compound; space group; case; theory; remark; result
LuVPO; Pmma; -; r²SCAN; -; "mh* (harmonic average over directions) 1.338 m_e; max. atomic spin moment ms 2.045 Bohr magnetons"
Si2H7NS; Cc; -; HSE; doubtful; mh* (harmonic average over directions) 1.702 m_e
AlSiO3; P-31m; -; r²SCAN; -; mh* (harmonic average over directions) 0.861 m_e
C11H17NO3; P1; -0.75% uniaxial strain parallel to [001]; HSE06+D3(BJ); doubtful; mh* (harmonic average over directions) 5.811 m_e
Lu2InGa2N5; I4mm; -; GGA-PBEsol; doubtful: the gap is so narrow that the bands may be inverted; mh* (harmonic average over directions) 0.311 m_e
Sc2Si4O11; P-1; at 6 gigapascals; rev-vdW-DF2; -; mh* (harmonic average over directions) 2.246 m_e
perovskite thallium manganese fluoride; -; -1% uniaxial strain parallel to [001]; LDA+U; doubtful; mh* (harmonic average over directions) 3.204 m_e
anatase hafnium oxide; -; -; optB88-vdW; -; mh* (harmonic average over directions) 1.819 m_e
ordered Cs1.5Rb0.5KP; P3m1; -; r²SCAN; -; mh* (harmonic average over directions) 1.738 m_e
KGaSe2; I-42d; -; MS2; -; mh* (harmonic average over directions) 0.658 m_e
nitrogen dioxide; P-1; -; r2SCAN+D3(BJ); doubtful; mh* (harmonic average over directions) 1.392 m_e
Cs2NbO3F; I4mm; lattice parameters set to Rb2NbO3F values; r²SCAN; -; mh* (harmonic average over directions) 1.626 m_e